Simulation summary

## MgPbS2 (R-3m), (11-20) surface, 9.7 Å film
HSE06 results
ionisation energy: 4.63 eV

## Cd3S2Te (Imm2), (100) surface, 4.3 Å film
EV93 results
EA: 3.12 eV

## WMoSSe3, neutral selenium monovacancy (site 2 of 3) in a sheet, 36-atom cell
LDA results
remark: doubtful
ionisation energy: 5.78 eV

## CsRbOsO4 (I-4, tetragonal), (100) face, 13.2 Å film
HSE06 results
calculated lowest direct bandgap: 2.405 eV

## Sr2Ag2Ga (C2/c), (100) surface, 5.0 Å film
HSE06 results
calculated energy band gap: 0.00 eV

## HgGeF6 (R-3), Zn substituting for Hg, 1 in 4
HSE06 results
substitutional energy: -2.67 eV

## La4N2Se3 (C2/c, monoclinic), antimony substitutional on selenium (14-fold site), 1 in 12
HSE12 results
remark: doubtful
calculated largest spacing between adjacent energy levels near the Fermi level: 0.978 eV

## ordered InP0.8As0.2 (R-3m, rhombohedral), (11-20) face, 3.9 Å film
LDA results
near-Fermi-level density of states (DOS, window half-width ≈ 0.2 eV): 0.292 states/eV per atom

## GeSi2 (Pm, monoclinic)
r²SCAN results
a-axis lattice constant: 6.747 Å
lattice constant b: 3.899 Å
lattice parameter c: 9.542 Å

## MgZrPtPd (F-43m), (110) surface, 11.4 Å film
HSE06 results
calculated energy band gap: 0.00 eV

## BaZn2Si2 (I4/mmm, tetragonal), neutral barium monovacancy, 25-atom cell
PBEsol results
near-Fermi-level density of states (DOS, window half-width ≈ 0.4 eV): 0.267 states/eV per atom

## ordered Ba0.5Ca0.5O (Pnma, orthorhombic), yttrium substitutional on barium, 1 in 8
HSE06 results
substitutional energy: 0.34 eV

## Zr2PbC MAX phase
HSE06 results
near-Fermi-level density of states (DOS, window half-width ≈ 0.4 eV): 0.362 states/eV per atom

## In4Al3P6As (P1, triclinic), neutral arsenic antisite on the phosphorus site (site 3 of 6), 28-atom cell
PBEsol results
remark: doubtful: it relaxed to a cell whose proportions differ from the given one's by over 8%
calculated largest spacing between adjacent energy levels near the Fermi level: 1.130 eV
calculated E_LUMO − E_HOMO: 1.130 eV

## Ti5Sb (Cmmm, orthorhombic), (010) face, 13.0 Å film
r²SCAN results
E_surf: 2.26 J/m²

## InGa3PAs3 (P1), (010) surface, 4.0 Å film
PBEsol results
EA: 3.69 eV